First-principles data

r2SCAN with hybrid band edges gives the SiGe–amorphous Ti0.6Si0.4O2 interface (remark: a learned potential made the glass; this method failed its lab check) a conduction band offset (Ti0.6Si0.4O2 relative to SiGe) of 1.053 eV and a valence band offset (hole barrier) of 4.185 eV.
r2SCAN+rVV10 predicts that the Au(001)–MoN(10−11) interface has an interfacial work of separation of 2.41 J/m2, a Wad (capped at 2γ_metal) of 2.41 J/m2, a Young's contact angle of 43 degrees and an equilibrium interfacial distance d0 of 2.15 Å.
hybrid DFT (HSE06) predicts that interfacial Al_In in TiN(001)/InP(001) (1.43×10¹⁴ atoms/cm²) (remark: the Fermi level reaches a band edge; an idealized interface; the same calculation in r2SCAN failed its lab check on Si and Ge) has a barrier height for electrons (ΦB,n) of 0.03 eV and a Schottky barrier height to p-type material, φBp of 1.32 eV.
r2SCAN+rVV10 with HSE06 band edges gives the cubic NbC(100)/polar orthorhombic ZrO2(100) interface (remark: this method failed a lab check: a barrier's change between two metals on one substrate) an n-type Schottky barrier height of 1.53 eV and a p-type Schottky barrier height of 3.97 eV.
r2SCAN+rVV10 with HSE06 band edges gives F-43m ScPtSb(110) on Pnma MoO3(100) a valence band offset Ev(ScPtSb) − Ev(MoO3) of 3.18 eV and a conduction band offset Ec(ScPtSb) − Ec(MoO3) of 0.75 eV.
r2SCAN+rVV10 with HSE06 band edges predicts that TiO2(112) (I4_1/amd) on an orthorhombic Sb2S3(100) substrate has a valence band offset Ev(TiO2) − Ev(Sb2S3) of -2.62 eV and a conduction band offset Ec(TiO2) − Ec(Sb2S3) of -0.81 eV.
r2SCAN+rVV10 gives γ-Ca2GeO4(010) on top of HfO2(011) (Pbca) an interfacial work of separation of 2.21 J/m2, a minimum distance across the interface d_min of 2.00 Å and an interface dipole potential step ΔV of -0.87 eV.
r2SCAN+rVV10 with HSE06 band edges predicts that cubic CeO2(111) on a hexagonal WSe2(0001) substrate has a valence band offset Ev(CeO2) − Ev(WSe2) of -2.09 eV and a conduction band offset Ec(CeO2) − Ec(WSe2) of -0.03 eV.
HSE06+SOC predicts that the Al0.5Ga0.5N/Al0.1875Ga0.8125N heterojunction grown on AlN(0001) has a conduction band offset Ec(Al0.1875Ga0.8125N) − Ec(Al0.5Ga0.5N) of -0.383 eV, a calculated bandgap of Al0.5Ga0.5N of 4.367 eV and a calculated bandgap of Al0.1875Ga0.8125N of 3.693 eV.
r2SCAN+rVV10 gives tetragonal AgAlSe2(103) on top of tetragonal AgAlS2(103) an interfacial work of separation of 1.57 J/m2, a closest atomic contact across the interface of 2.26 Å and an interfacial dipole shift of -0.51 eV.
r2SCAN+rVV10 with HSE06 band edges predicts that Sn(100) on ScN(001) (rock salt structure) has an n-type Schottky barrier height of -0.43 eV.
r2SCAN+rVV10 predicts that hexagonal Ho(0001) on top of cubic LaRu2(111) has an interfacial work of separation of 3.16 J/m2, a minimum distance across the interface d_min of 2.38 Å and a ΔΦ (Ho relative to LaRu2) of 0.59 eV.
r2SCAN+rVV10 gives cubic PbS(100) on top of cubic CdSe(110) an interfacial work of separation of 0.51 J/m2, a minimum distance across the interface d_min of 2.62 Å and an interface dipole potential step ΔV of -1.12 eV.
r2SCAN+rVV10 predicts that the Co(0001)–baddeleyite-type HfO2(111) interface has an equilibrium interfacial distance d0 of 1.72 Å.
r2SCAN+rVV10 predicts that cubic Sr3SnO(100) on top of NaCl-type NaI(100) (remark: this method failed a lab check: work of separation) has an interfacial work of separation of 0.30 J/m2.
r2SCAN+rVV10 predicts that P63/mmc MoSe2(0001) on R-3 MgPdF6(0001) has an interfacial work of separation of 0.47 J/m2, a minimum distance across the interface d_min of 2.95 Å and an interface dipole potential step ΔV of -2.92 eV.
r2SCAN+rVV10 predicts that I4/mmm In(101) on P-4m2 InGaAs2(112) [zincblende (110)] has a minimum distance across the interface d_min of 2.70 Å and an interface dipole potential step ΔV of -0.69 eV.
DFT (r2SCAN) gives a ZrMo2/4H-SiC(0001) Schottky junction an interfacial energy γ of 0.61 J/m2.
DFT (r2SCAN) predicts that a PtZn/Si(110) Schottky junction has an interfacial energy γ of 0.15 J/m2.
hybrid DFT (HSE06) predicts that NiSi2(001)/Si(001) interface with Bi substituted for Si (1.69×10¹⁴ atoms/cm²) (remark: an idealized interface; the same calculation in r2SCAN failed its lab check) has a total energy with the impurity replacing Si in the interior of Si minus that with it at the main interface site of 0.18 eV, a solute energy relative to the main interface site (Si site, third atomic layer on the Si side) of 0.00 eV and an E(Si site, bulk NiSi2) − E(main interface site) of 1.45 eV.
r2SCAN+rVV10 predicts that P63/mcm Nb5N6(10-10) on I41/a SrMoO4(001) has a minimum distance across the interface d_min of 1.95 Å and an interface dipole potential step ΔV of -0.25 eV.
DFT (r2SCAN) gives the InAlAs2–amorphous Ta2O5 interface (remark: a learned potential made the glass; this method failed its lab check) an insulator mass density ρ of 6.855 g/cm^3 and an ε∞ of the gate dielectric of 3.909.
r2SCAN+rVV10 gives tetragonal AlGaAs2(112) [zincblende (110)] on a tetragonal Ga2AsP(112) [zincblende (110)] substrate, fit 3 (remark: not checked against measurements) a valence band offset Ev(AlGaAs2) − Ev(Ga2AsP) of -0.05 eV and a conduction band offset Ec(AlGaAs2) − Ec(Ga2AsP) of -0.07 eV.
r2SCAN+rVV10 gives rhombohedral PdCoO2(01-12) on top of hexagonal GaN(0001)A a minimum distance across the interface d_min of 1.94 Å and an interface dipole potential step ΔV of -0.45 eV.